Simulation summary

## 4H-SiC, Mg incorporated on the Si sublattice, polytype: 4H, site: quasi-cubic Si, charge: +1, electron spin: 3/2, symmetry: ~C3v
PBEsol on HSE06 geometries results
remark: such values missed their lab check; not corrected for spin contamination; values under 150 MHz may be the supercell's
axial ZFS DSS from the spin-spin interaction alone: 141 MHz
spin-spin ZFS parameter abs(ESS): 0.00 MHz